Simulation summary

Compound  Case  Method  Remark  O-Ga distance of the newly formed bond in the product [Å]  H-O distance of the newly formed bond in the product [Å]
clean (010) facet of β-Ga2O3  ligand transfer O* + Hacnac → O-H* + acnac* (acnac = 4-iminopent-2-en-2-olate), which hands acnac to a top Ga atom (originally bonded to 3 O), simulation cell with a 1.37 nm² cross-section parallel to the surface  r²SCAN+rVV10  the surface is metastable, as it has a lower form  1.84  0.98